First-principles data

1. clean W(110), surface W atom (bonded to 10 W, and to 2 Si of the adsorbate; 0.1 Å above the adsorbate-free surface's top heavy atom) beside reacted Si2H6 (split into 2 × SiH3 (on W)), surface coverage 0.88 nm⁻²: PBEsol ΔSCF on r2SCAN+rVV10 geometries (remark: its lab check passed, but had no case like this; other products may be lower) BE(W 4f7/2) relative to the Fermi edge with single-line experimental calibration 31.11 eV, XPS chemical shift of W 4f7/2 from the substrate component -0.28 eV